1. Al1 C1 Cr1 Ti1 (space group P-3m1), under biaxial strain of +2% in the (0001) plane: PBE cell length a 3.022 Å, c-axis lattice parameter 12.97 Å, D_calc 4.496 g/cc, mean nearest-neighbor separation 2.209 Å, d_min(Cr–first shell) 2.008 Å, maximum distance from Cr to its first-shell neighbors 2.008 Å
2. P-copper tungsten sulfide, under biaxial strain of +3% in the (001) plane: PBE+D3(BJ) (remark: without LO-TO splitting) top zone-centre optical mode 447 1/cm
3. Al3 B3 N5 P1 (space group P3m1): PBE (remark: doubtful) m_e* 0.73 mₑ
4. Br3 I3 Rb2 S1 (space group R3m): LDA directionally averaged hole effective mass (harmonic mean) 0.722 mₑ
5. Pd2Ni2SiGe3 (space group Pm), +3% uniaxial strain along [100], other dimensions held: r²SCAN mean nearest-neighbor separation 2.398 Å, d_min(Si–first shell) 2.374 Å, maximum distance from Si to its first-shell neighbors 2.772 Å
6. Co1 Fe3 Ni1 (space group R3m), 1.5 GPa: PBEsol (remark: doubtful) average DOS within approximately ±0.2 eV of the Fermi level 1.452 states/eV per atom
7. Hf1 O4 Sn1 (space group P-4m2), constrained to the HfTiO4 lattice: PBE mean nearest-neighbor separation 2.024 Å, mean Sn-site bond distance (CN = 4) 2.030 Å
8. Al1 B3 N2 P2 (space group P3m1): PBEsol directionally averaged hole effective mass (harmonic mean) 0.385 mₑ, G_VRH 133.0 GPa, polycrystalline Young's modulus (Hill) 326.2 GPa, C11 370.2 GPa, C12 146.9 GPa
9. Ta2WMoP4 (space group Pmm2): WC average DOS within approximately ±0.2 eV of the Fermi level 0.446 states/eV per atom
10. Ni1 Pt1 Te2 (space group R3m), under biaxial strain of +1% in the (0001) plane: LDA average DOS within approximately ±0.2 eV of the Fermi level 0.512 states/eV per atom, ⟨v_F⟩ 6.881 10⁵ m/s, strain-induced change in total energy 2.056 meV/atom, average of the two in-plane principal stresses (tension taken as positive) 1.639 GPa
11. Co1 Ga3 Tb8 (space group P6_3mc): PBE (remark: 4f levels left out) calculated band gap on the k-point mesh, which may exceed the true gap (0 if below 0.1 eV) 0.00 eV
12. Ge1 Mg2 O6 Si1 (space group Cc): PBEsol directionally averaged hole effective mass (harmonic mean) 3.698 mₑ